Calculated properties

We ran MACE-MPA-0 (machine-learned potential) on WRu2Ir in Ama2 and found that its lowest zone-center optical phonon frequency (negative if imaginary) is 102.0 cm^-1.
When γ-InSe in R3m is calculated with r2SCAN+D3(BJ), the lowest zone-center optical phonon frequency (negative if imaginary) is 40.45 cm^-1.